Simulation summary

r²SCAN on HSE06 geometries predicts that a boron monovacancy next to a silicon substitutional on boron in c-BN (charge +1, spin 3/2, about Cs symmetry, nucleus: B with 4 N at 1.53 to 1.58 Å, 3.1 Å from the atom with the most spin, mean of 4 alike) (remark: in a test radical the isotropic part was over 25% off the all-electron value) has an isotropic hyperfine parameter a for ¹¹B of -7.81 MHz and a ¹¹B anisotropic hyperfine constant b (A∥ = a + 2b) of 1.01 MHz.